According to r²SCAN+rVV10//rev-vdW-DF2, CH₃C(CH₂)CH₃ on Al/Rh-terminated RhAl(110) (remark: the same calculation in rev-vdW-DF2 missed its lab check) has a surface binding energy of the adsorbate, Eb (negative if bound) of -1.10 eV and a formation energy ΔEf with respect to gaseous CH₄ and H₂ of 2.60 eV.
According to rev-vdW-DF2//r²SCAN+rVV10, the reaction Ru(tmm)(CO)3 → Ru(tmm)(CO)2* + CO* (Ru(tmm)(CO)3 = tricarbonyl(trimethylenemethane)ruthenium) at a full inhibitor layer of pivalic acid (bound by tBuCOOH → C5H9O2* + ½ H2; 3.4 per nm²) on pristine Cu(111) (cell footprint 1.48 nm²) (remark: not checked against measurements; an unconfirmed saddle; the inhibitors move aside, over an unknown barrier) has an apparent barrier (transition state vs. separated reactants) of 2.38 eV, an activation energy from the adsorbed state of 2.78 eV and an increase in TS energy caused by the inhibitor, relative to the uninhibited surface, each at its best site of 2.45 eV.
At the transition-state theory on optB88-vdW//r²SCAN+rVV10 level, tetrakis(dimethylamido)hafnium adsorbed on a full inhibitor layer of butanoic acid (bound by nPrCOOH + OH* → C4H7O2* + H2O; 3.4 per nm²), less one molecule per cell, on amorphous SiO₂ with 4.1 OH/nm² (surface cell area 1.45 nm², p = 10 Pa) (remark: not checked against measurements; one patch of a glass that a learned potential made; the slab has a lower form; with estimated vibrations) shows a log₁₀ of the equilibrium fractional surface coverage of the undissociated molecule at 250 °C, reactions excluded of -7.0.
At the transition-state theory on r²SCAN+rVV10 (no better than guessing on published processes) level, the initial uptake of tetrakis(dimethylamido)hafnium after the inhibitor butanal (100 Pa; a layer with a one-molecule gap in each cell wherever it stays) on bare W(110) vs. a-TiO₂ (4.1 OH/nm²) (precursor partial pressure 10 Pa) (remark: this method missed its lab check on sticking probabilities; first steps on ideal surfaces, not a film's selectivity; one patch of a glass that a learned potential made; the limits are for a further step that takes 1 s or no time; this approach missed its lab check on selectivity; uptake on TiO2 is rough; uptake on W(110) may be too high) shows a lower bound on log10(r_uptake on W(110) / r_uptake on TiO₂) at 150 °C of -4.1, a lower bound on log10(r_uptake on W(110) / r_uptake on TiO₂) at 250 °C of -5.4, a lower bound on log10(r_uptake on W(110) / r_uptake on TiO₂) at 350 °C of -6.2, a log10(uptake rate on W(110) / uptake rate on TiO₂) at 150 °C, upper limit of -1.2, a log10(uptake rate on W(110) / uptake rate on TiO₂) at 250 °C, upper limit of -3.0 and a log10(uptake rate on W(110) / uptake rate on TiO₂) at 350 °C, upper limit of -4.3.
According to r²SCAN+rVV10, the (110) surface of monoclinic (P21/c) HfO2 (with water at a chemical potential of -1.0 eV from a free molecule's energy at 0 K, lowest termination found) (remark: this method missed its lab check) has a surface energy of 0.99 J/m².
At the LAK on r²SCAN geometries level, an O atom (bonded to 1 In, 1 Ga and 1 Zn; 2.73 Å from the defect) at interstitial H (charge -1; as H on metal; nearest metals Zn at 1.6 Å, In at 2.1 Å, Zn at 2.6 Å, Zn at 2.7 Å and Zn at 3.1 Å) in amorphous 3:1:2 indium-gallium-zinc oxide (remark: such values missed their lab check; a learned potential made the glass; usually not the lowest form at this charge) shows a ¹⁷O quadrupolar coupling constant C_Q of 3.93 MHz.
At the optB88-vdW//rev-vdW-DF2 level, NH₃* → NH₂* + H* on acac-precovered Ir(111) (1.9 acac/nm²) (1.61 nm² cell, acac: acetylacetonate) (remark: the same calculation in rev-vdW-DF2 missed its lab check on clean surfaces' barriers; the clean surface's cell may differ in width) shows a coverage-induced shift of the transition-state energy from its clean-surface value, both relative to the gas phase of -0.09 eV.
According to harmonic transition-state theory on rev-vdW-DF2, the reaction Ta(NH3)Br4* → Ta(NH2)Br4* + H* on N-terminated ε-TaN(10-11) (remark: this method missed its lab check on barriers; a reactant or product has no intact minimum) has a log10 of the forward rate constant in s⁻¹ at 200 °C of 2.3, a log10 of the forward rate constant in s⁻¹ at 300 °C of 4.1 and a log10 of the forward rate constant in s⁻¹ at 400 °C of 5.4.
At the r²SCAN level, glide on (111) with slip vector 1/2[1-10] in GaAs (gallium arsenide) (space group F-43m) (shuffle set) shows a Burgers vector magnitude of the slip of 4.008 Å.
According to r²SCAN+rVV10//rev-vdW-DF2, the reaction MoCp2Cl2* + Al(CH3)2* → MoCp2Cl* + Al(CH3)2Cl* on Mo(110) (remark: the same calculation in rev-vdW-DF2 missed its lab check; only an estimate, as no saddle converged) has an E_act vs. separately adsorbed reactants of 1.13 eV.
According to PBEsol on HSE06 geometries, interstitial ruthenium (Ruᵢ) in Si (silicon) (charge -1, spin 1/2, about D2d symmetry, nucleus: Si with 4 Si at 2.35 to 2.36 Å, 5.94 Å from the atom with the most spin, mean of 4 alike) (remark: the isotropic part lacks core polarization) has a ²⁹Si isotropic hf coupling (Axx + Ayy + Azz)/3 of 1.48 MHz and a ²⁹Si dipolar hyperfine coupling T (A∥ = a_iso + 2T) of -0.13 MHz.
According to harmonic transition-state theory on rev-vdW-DF2, CH₃CH₂CHCH₂* → CH₃CHCHCH₂* + H* on Ru(10-15) (remark: this method missed its lab check on barriers) has a log10 of the forward rate constant in s⁻¹ at 200 °C of 12.5, a log10 of the forward rate constant in s⁻¹ at 300 °C of 12.7, a log10 of the forward rate constant in s⁻¹ at 400 °C of 12.8, a log10 of the backward rate constant in site⁻¹ s⁻¹ at 300 °C and unit coverages of 6.4 and a log10 of the probability of reaction per surface impingement from the gas at 300 °C of 0.0.
According to HSE06, an oxygen monovacancy (V_O) in anatase titanium dioxide (space group I4₁/amd) (most favourable atomic arrangement for each defect charge) (remark: it may have changed its form; not checked against measurements) has a ΔE_form at ε_vol = -1.5% (hydrostatic), q = +2, EF at VBM of 143 meV and a strain-induced shift in formation energy under -2% in-plane biaxial strain on (001), q = +2, EF = E_VBM of -54 meV.
At the transition-state theory on r²SCAN+rVV10 level, WCl5 adsorbed on a full inhibitor layer of acetic acid (bound by AcOH → C2H3O2* + ½ H2; 5.6 per nm²) on bare TiN(100) (1.78 nm² cell) (remark: not checked against measurements; each molecule is taken to wait as the bound ion; the adsorbed precursor is ionized, so this holds only at about one per cell; with estimated vibrations) shows an Arrhenius activation energy Ea,des for desorption of the intact molecule, T = 400 °C of 1.29 eV, a log10 of the desorption prefactor of the molecularly adsorbed species in s⁻¹ at 400 °C of 17.0, a log10(k_des/s⁻¹) for molecular desorption at 250 °C of 4.5, a log10(k_des/s⁻¹) for molecular desorption at 400 °C of 7.3 and a log10(k_des/s⁻¹) for molecular desorption at 550 °C of 9.0.
According to r²SCAN, interstitial H (charge 0; as H on metal; nearest metals Zn at 1.8 Å, Zn at 1.8 Å, Zn at 2.5 Å, Zn at 2.6 Å and Ga at 2.8 Å) in a-InGaZnO₄ (low density, 5.53 g/cc) (remark: not checked against measurements; a learned potential made the glass; the structure isn't a minimum in HSE06; this form is never the stable one in HSE06) has an RMS field spread σB of the whole In, Ga and H EPR hyperfine pattern about its center of gravity of 13.5 mT, a standard deviation σ of the entire In, Ga and H hyperfine pattern in ESR after removing the nucleus with the largest contribution of 2.4 mT and a participation ratio (PR) of the spin density as a fraction of a roughly 170-atom cell of 0.055.
At the transition-state theory on ωB97M-V//PBE0-D3(BJ) level, the gas-phase reaction Ti(C5Me5)(OMe)3 + H2 → TiH(OMe)3 + C5Me5H (remark: not checked against measurements) shows a log10 of the rate per molecule in s⁻¹ at a co-reactant partial pressure of 100 Pa and 200 °C of -21.1, a log10 of the rate per molecule in s⁻¹ at a co-reactant partial pressure of 100 Pa and 300 °C of -16.9 and a log10 of the rate per molecule in s⁻¹ at a co-reactant partial pressure of 100 Pa and 400 °C of -13.9.
At the r²SCAN + T-matrix and Boltzmann transport level, a copper substitutional on aluminum (Cu_Al) in AlAs (aluminum arsenide) (q = -2, n_def = 1 × 10²⁰ cm⁻³, no scattering by free carriers) (remark: this method missed its lab check on dopants that give free carriers; the defect's scattering is probably a little low) shows a reduction in lattice thermal conductivity at room temperature of 58 % and an excess thermal resistivity at room temperature of 14 m K/kW.
According to r²SCAN+rVV10, acetic acid adsorbed on monoclinic ZrO₂(-111), hydroxylated (4.5 bridging OH per nm²) (cell footprint 1.33 nm²) (remark: not checked against measurements; includes a rearrangement of the surface) has a molecular E_ads, negative for exothermic adsorption of -1.53 eV.
At the r²SCAN level, As dopant on the P sublattice at the Ga-core Lomer dislocation (pure edge) in GaP (gallium phosphide) (space group F-43m) (Burgers vector 1/2⟨110⟩, line along ⟨110⟩, glide plane (001), core structure: 5/7 ring, one defect per 15.4 Å of line) (remark: this method missed its lab check in Si; the crystal between the cell's cores is strongly sheared) shows a defect–dislocation binding energy for q = 0, positive for attraction of 0.40 eV.
At the RPBE//rev-vdW-DF2 level, *SiH₃OCH(CH₂N(CH₃)₂)(CH₃) dissociation to *dmap + *SiH₃ on the Si termination of NiSi₂(111) (dmap: 1-dimethylamino-2-propoxide) (remark: it probably has a faster way to split; the reactant is unbound in this method, so this means little) shows an activation barrier relative to the adsorbed reactant of 0.75 eV.
At the ωB97M-V//ωB97X-D3(BJ) level, the gas-phase dissociation InCl2(AsH3)⁺ → InCl2 + AsH3⁺ (remark: not checked against measurements) shows a ΔE of dissociation at 0 K of 3.04 eV.
At the scalar-relativistic ωB97M-V level, the Cr + Bi system (two neutral atoms in free space) (lowest electronic state found, head-on collision, vs. center-of-mass energy) (remark: not checked against measurements; lacks spin-orbit coupling, which matters here) shows a minimum interatomic separation R_min in a collision at 1 eV of 2.060 Å, a minimum interatomic separation R_min in a collision at 3 eV of 1.937 Å, a minimum interatomic separation R_min in a collision at 10 eV of 1.720 Å, a minimum interatomic separation R_min in a collision at 30 eV of 1.469 Å and a minimum interatomic separation R_min in a collision at 100 eV of 1.173 Å.
At the LDA level, tetragonal (P42/nmc) HfO2 with Y on 6.25% of the cation sites and compensating vacancies on 1.56% of the O sites (stress-free, one quasi-random Hf30Y2O63 cell) shows a shortest pseudocubic lattice parameter of 5.019 Å, an intermediate pseudocubic lattice parameter of 5.029 Å and a long-axis lattice parameter of the pseudocubic cell of 5.082 Å.
According to transition-state theory on r²SCAN+rVV10, the reaction GeH3(g) + H* → GeH4(g) (abstraction by a radical) at a surface Ge atom on (111) face of germanium capped with hydrogen atoms (cell cross-section 1.25 nm² parallel to the surface) (remark: this method missed its lab check on barriers) has a lg(r/s⁻¹) per free surface site, gas → TS, 1 Torr, 300 °C of 3.4, a lg(r/s⁻¹) per free surface site, gas → TS, 1 Torr, 400 °C of 3.5 and a lg(r/s⁻¹) per free surface site, gas → TS, 1 Torr, 500 °C of 3.7.
At the r²SCAN on HSE06 geometries level, a vacancy of O in α-quartz GeO2 (space group P3121) (charge +1, spin 1/2, about C1 symmetry, nucleus: O with 2 Ge at 1.74 Å, 4.43 Å from the atom with the most spin) (remark: this charge is never the stable one; in a test radical the isotropic part was over 25% off the all-electron value) shows an a_iso(¹⁷O) of -9.53 MHz and a ¹⁷O anisotropic hfi parameter (A∥ − a)/2 of -1.16 MHz.
At the HISS level, interstitial H in a non-crystalline In-Ga-Zn mixed oxide (In:Ga:Zn = 2:1:1 by moles of metal) (remark: a learned potential made the glass; not checked against measurements) shows a SD over sites of the lowest one-hop proton transfer barrier to another O, charge state +1 of 0.31 eV.
At the transition-state theory on r²SCAN+rVV10 level, the reaction Mo(CO)6 → MoC6O6(NH2)* (in which the surface's Si-N bond parts, with what it took from the surface in brackets) at a full inhibitor layer of pivalic acid (bound by tBuCOOH + NH2* → C5H9O2* + NH3; 3.4 per nm²), less one molecule per cell, on amorphous Si₃N₄ surface with 4.3 NH₂ nm⁻² and 4.3 NH nm⁻² (surface cell area 1.16 nm², p = 10 Pa) (remark: not checked against measurements; its edge-sharing tetrahedra may be unusually reactive; one patch of a glass that a learned potential made; the slab has a lower form; with estimated vibrations) shows a log10 of the first-order pre-exponential factor for reaction of the adsorbed species in s⁻¹ at 250 °C of 12.2 and a log10(k/s⁻¹) from the adsorbed state at 250 °C of -10.5.
At the ωB97M-V/SMD//B3LYP-D4 level, the aqueous reaction Si(NH₂)₂F-N(SiH₃)₂ + OH⁻ (Si–N scission, SiN_x cluster model) (3 extra explicit H2O, [etchant] = 1 M, associative pathway) (remark: this method missed its lab check) shows a ΔG of the reactant complex vs. separated reactants (25 °C) of 35.3 kJ/mol, a ΔG‡(TS1) vs. separated reactants (Si–O formation + H transfer, 25 °C) of 49.7 kJ/mol, a ΔGIM relative to the sum of the isolated reactants (adduct intermediate, T = 25 °C) of -6.9 kJ/mol, a relative free energy of TS2 at 25 °C (Si-N cleavage, separated reactants taken as zero) of 40.6 kJ/mol and a free energy of the product complex with respect to the isolated reactants at 25 °C of -30.8 kJ/mol.
According to ωB97M-V//ωB97X-D3(BJ), gaseous CuH(acac) (name: (acetylacetonato)hydridocopper) has a weight of C-centered 2p orbitals in the vertical-ionization hole orbital of 59 %, a weight of O-centered 2p orbitals in the vertical-ionization hole orbital of 34 % and an rms radius of the orbital vacated by ionization without geometry relaxation of 1.7 Å.
According to PBEsol on r²SCAN geometries, the (111) intrinsic stacking fault in a zinc-blende GaAs₀.₉₁₇Bi₀.₀₈₃ random alloy (in the absence of segregation) (remark: the same calculation in r2SCAN missed its lab check) has a stacking fault energy (SFE) of 47.4 mJ/m².
According to PW6B95-D3(BJ)//ωB97X-D3(BJ), the silylation channel of the gas-phase In(CH₃)₃ + SiH₄ reaction leading to In(SiH₃)(CH₃)₂ + CH₄ (remark: not checked against measurements) has a ΔHr(T = 298 K) of -54.1 kJ/mol.
According to RPBE + transition-state theory with a kT/h prefactor, Si DB with N_2O backbonding near the Si₂N₂O/Si(001) interface (3.5 Å into the amorphous Si2N2O from interface 1, total charge 0, reaction: Si• + H2O → Si-OH + H) (remark: one path at one site in one model; the released atom ends up bonded, not free; not checked against measurements) has a log10(k_forward [s⁻¹]), ZPE included, at 125 °C of 1.2, a log10(k_forward [s⁻¹]), ZPE included, at 400 °C of 6.2, a common logarithm of the zero-point-corrected back-reaction rate in s⁻¹ at 125 °C of -1.7 and a common logarithm of the zero-point-corrected back-reaction rate in s⁻¹ at 400 °C of 4.5.